Calculated properties

a-InZnO (In:Zn = 1:1), In atom (bonded to 5 O; 2.76 Å from the defect) at an O vacancy holding two H (charge +2; as one H on metal and a hydroxyl; the missing O was bonded to 3 In and 1 Zn; nearest metals Zn at 1.8 Å, In at 2.2 Å, In at 2.3 Å, In at 2.8 Å and In at 3.0 Å) / HSE06 on r2SCAN geometries (remark: such values missed their lab check, which had only other elements; a learned potential made the glass) / ¹¹⁵In quadrupolar coupling constant C_Q 223 MHz
anatase-type TiO2 doped with 1 Ti-site In and 1 O-site F per 16 formula units, stress-free orthorhombic cell (Pmm2), most stable ordering examined, axes of the anatase prototype with a ≤ b / DFT-PBEsol (remark: not checked against measurements) / a-axis length 3.780 Å / cell parameter along the b axis 3.781 Å / lattice parameter c 9.733 Å / formula-unit volume 34.78 Å³
one Ga atom on free-standing monolayer 1H-WS2 with O in place of one S of the upper face, where it lands from above, in a periodic sheet of 81 atoms / r2SCAN+rVV10 (remark: the spin state depends on the k-mesh) / HOMO energy referenced to vacuum at the atom-bearing face -3.89 eV / lowest unoccupied level relative to vacuum on the atom side -3.82 eV
hydroxylated α-Al2O3(0001), with 15.3 bridging OH per nm², reaction O-ZnEt* + H2O → O-Zn(OH)* + C2H6 (co-reactant's ligand exchange; following O-H* + ZnEt2 → O-ZnEt* + C2H6; the grafted Zn is bonded to one O and two OH of the surface), 1.37 nm² supercell / transition-state theory on HSE06-D3(BJ)//r2SCAN+rVV10 (remark: r2SCAN+rVV10 missed its lab check on barriers; the reference surface relaxed to a lower form) / log_10 r for barrier crossing from the gas phase (r in s⁻¹ per unoccupied site, p = 1 Torr, T = 100 °C) -7.0 / log_10 r for barrier crossing from the gas phase (r in s⁻¹ per unoccupied site, p = 1 Torr, T = 200 °C) -5.0 / log_10 r for barrier crossing from the gas phase (r in s⁻¹ per unoccupied site, p = 1 Torr, T = 300 °C) -3.6 / log_10 r for barrier crossing from the gas phase (r in s⁻¹ per unoccupied site, p = 1 Torr, T = 400 °C) -2.6 / log_10 k(100 °C) for barrier crossing by the adsorbed reactant (k in s⁻¹) -4.6 / log_10 k(200 °C) for barrier crossing by the adsorbed reactant (k in s⁻¹) -0.9
monoclinic Ga2O3, Be atom occupying a Ga lattice site next to a Sn atom occupying a Ga lattice site (Be_Ga–Sn_Ga), charge 0, at a 4-fold site of Ga and a 6-fold site of Ga, Cs symmetry, atom: the defect's Be, with 4 O as neighbours / PBEsol at r2SCAN's lattice / largest wavenumber from the one-atom partial Hessian (rest of the lattice frozen) 714 cm^-1
parallel GaS bilayer along the AbbA BccB → AbbA CaaC sliding path, -2% equibiaxial strain, bottom-up stacking notation, uppercase anions / DFT (LDA) (remark: not checked against measurements) / energy per unit length of a shear soliton (FK model) 0.700 eV/nm / formation energy of a tensile domain wall within the FK model 1.160 eV/nm / width of a tensile domain wall in the Frenkel–Kontorova model 7.74 nm
baddeleyite (ZrO2), Sr atom occupying a Zr lattice site next to an O vacancy (Sr_Zr–V_O), charge +1, spin 1/2, on the O site with 3 Zr at a mean 2.09 Å, about C1 symmetry, nucleus: Zr with 7 O at 2.04 to 2.19 Å, 2.17 Å from the atom with the most spin / DFT-HSE06 (remark: this charge is never the stable one) / CQ(⁹¹Zr) -26.0 MHz / EFG asymmetry parameter η 0.25 / atomic spin population (Voronoi partitioning) -0.015 electrons / net s-electron spin within the atom's projector augmented-wave sphere -0.003 electrons / p-projected spin magnetization within the atom's PAW sphere -0.001 electrons / integrated d spin density inside the atomic PAW sphere -0.011 electrons
uncharged aqueous species [Ba(OH)2(H2O)6], distorted square antiprismatic, singlet / B3LYP-D4/C-PCM with no outer waters / highest harmonic vibrational frequency 3845 cm^-1
alpha-AlF3 (01-12), 6-fold coordinated site, reaction Al(HCOO)2* + F* + HCOOH(g) → Al(HCOO)3* + HF(g) at a top Al atom (originally bonded to 6 F), 1.92 nm² surface cell / rev-vdW-DF2//r2SCAN+rVV10 (remark: not checked against measurements; a state may be metastable) / reaction energy of the ligand's uptake 0.29 eV
diffusion of the pair of substitutional Cl and a vacancy on Ni sites along the coincidence interface of NiAl(110) with Si-terminated 3C-SiC(111), matched at 10:14 surface cells, rotated by 10.9°, SiC strained by 1.4% and -0.6% / DFT-PBEsol (remark: the same calculation in r2SCAN missed its lab check; an idealized interface; a path might leave an antisite behind) / migration barrier along [001] 3.46 eV / migration barrier along [1-10] 3.24 eV / excess migration barrier over bulk for the easiest direction 0.45 eV / migration barrier in the easiest direction minus the bulk's, plus the segregation energy -1.92 eV
Ta2AlC (P63/mmc), Be on C's site / optB86b-vdW on r2SCAN geometries (remark: not checked against measurements) / dissolution energy of Be with bulk Be and diamond as reference states 2.44 eV
the reaction Al(CH3CH(CH2)CH3)2* → Al(CH3CH(CH2)CH3)* + CH3CH(CH2)CH3* on Al-terminated Ni2Al3(10-11) / harmonic transition-state theory on RPBE//rev-vdW-DF2 (remark: the saddle has no imaginary mode on a rigid slab) / log₁₀ of the forward rate constant kf (s⁻¹) at 200 °C 12.4 / log₁₀ of the forward rate constant kf (s⁻¹) at 300 °C 12.4 / log₁₀ of the forward rate constant kf (s⁻¹) at 400 °C 12.4 / log10 kb (s⁻¹ per site, unit coverages) at 300 °C 5.1
Rh (Fm-3m), ledge along [1-10] on the (110)-oriented surface, no reconstruction, monolayer-high, from the (7 7 -1) vicinal surface with 13.2 Å wide terraces / LDA on rescaled PBEsol geometries (remark: rough, as it depends on the slab's thickness; such dipoles came out smaller than the few measured ones) / dipole moment per step-edge period μ_step (positive for a work function decrease) -0.061 D
Ge(110) surface with each topmost Ge atom bonded to one F atom, etch step (*Ge)(*GeF)GeF2 + HF(g) → (*Ge)GeF3 + *GeHF (HF breaking the Ge-Ge chain bond; once the site has reacted with 1 F2), 1.36 nm² surface cell / transition-state theory on HSE06-D3(BJ)//r2SCAN+rVV10 (remark: r2SCAN+rVV10 missed its lab check on barriers) / common logarithm of the rate in s⁻¹ per empty site for crossing the barrier from the gas at 1 Torr and 25 °C -17.6 / common logarithm of the rate in s⁻¹ per empty site for crossing the barrier from the gas at 1 Torr and 250 °C -8.6 / common logarithm of the rate in s⁻¹ per empty site for crossing the barrier from the gas at 1 Torr and 600 °C -3.8 / log10 of the forward rate constant (s⁻¹) at 25 °C, starting from the adsorbed reactant -12.7 / log10 of the forward rate constant (s⁻¹) at 250 °C, starting from the adsorbed reactant -1.7 / log10 of the forward rate constant (s⁻¹) at 600 °C, starting from the adsorbed reactant 4.2
monoclinic HfO2(-111), initially bare, with O replaced by 2 F at 1.5 per nm², recoil ejection of HfF from the surface, outward kick normal to the surface on all of HfF including shared ligands, 6 Hf-O and 1 F-Hf bonds to the surface, Hf 1.93 Å below the highest atom, A = 1.31 nm², T = 0 K / DFT-r2SCAN (remark: on a coarse k-mesh that may miss the band edges) / calculated Eg (slab, before recoil) 4.58 eV
CpAl(N(CH3)2)(ads) → Al(N(CH3)2)(ads) + Cp(ads) on the Al/Ru-terminated (110) surface of RuAl / harmonic transition-state theory on r2SCAN+rVV10//rev-vdW-DF2 (remark: the same calculation in rev-vdW-DF2 missed its lab check on barriers; the slab's lower magnetic state isn't used) / log10 kb (s⁻¹ per site, unit coverages) at 300 °C 6.9
a-SiO2 carrying 2.1 trimethylsilyloxy groups and 2.1 OH per square nanometre, surface O atom (bonded to H and Si, and to Hf of the adsorbate; donating an H bond to O; 2.8 Å below the adsorbate-free surface's top heavy atom; one of 2 alike) beside intact adsorbed HfCl4, surface concentration Γ = 0.69 nm⁻² / r2SCAN+rVV10 (remark: one small patch, and a learned potential made the glass; the surface is metastable, as it has a lower form) / d(O–H) 0.99 Å / d(O–Si) 1.63 Å / surface–adsorbate O–Hf bond length 2.36 Å / H-to-acceptor separation in the H bond donated to oxygen 1.70 Å
TiAl (P4/mmm), Cl trapped at a vacancy of Ti, Cl next to 4 Ti and 4 Al, one Al atom moved from its own site to a site of Ti / r2SCAN+rVV10 on rescaled r2SCAN geometries (remark: not checked against measurements; run without spin, though r2SCAN would give the crystal moments) / binding energy of interstitial chlorine to the vacancy excluding ZPE (positive for attraction) 2.64 eV / zero-point-corrected vacancy binding energy E_bind of interstitial Cl (ZPE from r2SCAN, positive when binding is favorable) 2.66 eV
Zn_6/h-BN monolayer, most stable isomer not lying flat on the surface / r2SCAN+rVV10 / minimum Zn–Zn distance within the cluster 2.53 Å / shortest distance to a surface B atom 3.25 Å / sum of the Bader charges of the cluster atoms 0.08 e / Σm_Hirshfeld over the cluster atoms (spin only) 0.0 Bohr magnetons / adhesion energy of the cluster to the support, without cluster relaxation energy (positive = attractive) 0.71 eV
amorphous In-Ga oxide (In:Ga = 1:2), O atom (bonded to 3 In and 1 Ga; 3.94 Å from the defect) at interstitial H (charge +1; as a hydroxyl; nearest metals Ga at 2.3 Å, In at 2.7 Å, Ga at 3.1 Å, In at 3.3 Å and Ga at 3.3 Å) / HSE06 on r2SCAN geometries (remark: such values missed their lab check; a learned potential made the glass) / ¹⁷O quadrupolar coupling constant C_Q 3.70 MHz
O–O-preserving pathway for Mo–N cleavage by H2O2(aq) in a MoO2(OH)-NHMoO2OH cluster representing the oxidized surface of molybdenum nitride, 3 additional explicit H₂O, etchant at 1 mol L⁻¹, path starting with binding of the new group at the metal center / r2SCAN-D4/SMD//B3LYP-D4 (remark: this method missed its lab check; includes the metal's uptake of water; the metal may hold too few waters; forms with a further bridge, which can be much lower, were left out) / Gibbs free energy of association of the separated reactants into the reactant complex at 25 °C -15.0 kJ mol⁻¹ / free energy of the Mo–O bond-forming transition state TS1 relative to the isolated reactants at 25 °C -8.0 kJ mol⁻¹ / G(first intermediate) − G(separated reactants) at 25 °C (intermediate with the bond intact and a new non-water group on the metal) -21.8 kJ mol⁻¹ / ΔG of TS2 vs. separated reactants (H transfer, 25 °C) -15.7 kJ mol⁻¹ / ΔG(separated reactants → Int2) at 25 °C, with the bond still intact and a new ligand other than water on the metal -22.4 kJ mol⁻¹ / ΔG(separated reactants → Mo-N cleavage TS3) at 25 °C -24.7 kJ mol⁻¹
TiSi2 (Fddd), added P atom, having taken the site of one Si, which it pushed off, with a the shortest axis and c the longest / RPBE (remark: not checked against measurements; a lower pair with a displaced host atom isn't counted; a host atom left its site as it relaxed; probably only metastable against splitting into two defects) / relative formation energy of P (most stable site = 0) under extreme Ti-rich conditions, at which a native defect forms at no energy cost 3.27 eV / relative formation energy of P (most stable site = 0) under extreme Si-rich conditions, at which a native defect forms at no energy cost 1.59 eV / formation energy relative to the most stable P site, at the midpoint of the chemical potential range 2.43 eV
gas-phase ligand exchange ScCp2Cl + AlH3 → ScHCpCl + AlH2Cp / ωB97X-D3(BJ) / Sc–C bond distance (reacting bond, first reactant) 2.44 Å / Mayer's bond order for the reacting scandium-carbon bond in the first-listed reactant 1.82 / Hirshfeld charge q_Sc in reactant 1 0.44 e / R_Al–H (reacting bond in reactant 2) 1.59 Å / Al–H Mayer bond order in the second reactant (reacting bond) 0.95 / Hirshfeld partial charge on the Al atom of the second reactant 0.49 e
clean, 2×1-reconstructed (001) face of silicon, band of the Sn-B stretch of BH2 bonded to Si and Sn (one mode per cell) at the reacting site after the step BH3(g) → BH2* + H* (at the two atoms of one dimer (bare Si and bare Sn)), cell area 2.4 nm² / rev-vdW-DF2 (remark: the product may have lower forms) / harm. freq. 430 cm^-1
the reaction Ru(C2H5)Cp(CO)2* + O* → Ru(cyclo[CCHCHCHCH])(C2H5)(CO)2* + OH* on Ru(10-15) precovered with 5.9 O per nm², 1.69 nm² cell / RPBE//rev-vdW-DF2 (remark: the layer rearranges into a higher form than its reference, and a lower one may exist; the barrier may be far too high, as the path may not begin at the reactant's lowest pose; the search may have missed a lower arrangement of the layer) / Ea relative to separately adsorbed reactants 1.54 eV
beta-Ga2O3 (C2/m) containing 1.6×10²¹ rhenium atoms per cubic centimeter in place of 4.17% of its gallium atoms, periodic neutral impurity centers of C1h symmetry, 6 O in the first coordination shell, pristine r2SCAN lattice vectors, non-SOC calculation / HSE06 on r2SCAN geometries (remark: not checked against measurements) / calculated mean E − E_VBM of the lowest majority-spin Re d level in the gap 2.89 eV / calculated bottom of the lowest majority-spin Re d level in the gap (above the valence band edge) 2.79 eV / calculated upper edge of the lowest majority-spin Re d gap state, relative to the VBM 2.98 eV / filling of the lowest majority-spin Re d level in the gap 100 % / share on Re of the lowest majority-spin Re d level in the gap 76 %
the aqueous cleavage of the Si-Si bond of Si(SiH3)(OH)2-SiH3 (a cluster model of silicon) by OH⁻, 6 further explicit waters, etchant at 1 mol/L, associative path / B3LYP-D4/C-PCM (remark: this method missed its lab check) / ΔG(lower → upper point) at T = 25 °C using the barrier-determining pair from ωB97M-V 63.9 kJ mol⁻¹
(010) facet of YF3, reaction Y(OCH3)* + F* + CH3OH(g) → Y(OCH3)2* + HF(g) at a top Y atom (originally bonded to 8 F), 1.66 nm² surface cell / HSE06-D3(BJ)//r2SCAN+rVV10 (remark: not checked against measurements) / reaction energy of the ligand's uptake 0.46 eV
gaseous CFBr3, name: tribromofluoromethane / binary-encounter-Bethe (BEB) theory on G0W0 levels//ωB97X-D3(BJ) (remark: not checked against measurements) / peak position of the electron-impact ionization cross section 69 eV
Mg diffusion along the Σ19 (331)[1-10] symmetric tilt grain boundary in fcc Al / RPBE (remark: the same calculation in r2SCAN missed its lab check) / E_seg relative to the most stable bulk Al site (negative = bound) -0.23 eV
atomic H adsorbed on Al/Ni-terminated NiAl(110) precovered with 11.0 H per nm², 1.64 nm² cell / r2SCAN+rVV10//rev-vdW-DF2 (remark: the same calculation in rev-vdW-DF2 missed its lab check on clean surfaces; the clean surface's cell may differ in width) / adsorption energy penalty vs. the clean surface (positive = weaker binding) 0.36 eV
aqueous cleavage of the Si-H bond of SiH(NH2)2-H (a cluster model of hydrogen-rich nitride or polysilazane) by water, 3 additional explicit water molecules, pure water, associative mechanism / ωB97M-V/C-PCM//B3LYP-D4 (remark: this method missed its lab check; the change with temperature is unreliable; another path, with a much lower barrier, may be taken instead) / log₁₀(k_TST/s⁻¹) per bond (pure H₂O, 80 °C) 0.3 / log₁₀(k_TST/s⁻¹) per bond (pure H₂O, 160 °C) 1.2